r2SCAN meta-GGA run on orthorhombic Mn3FeGe2 (space group Amm2) finished: enthalpy of formation = -0.09 eV atom⁻¹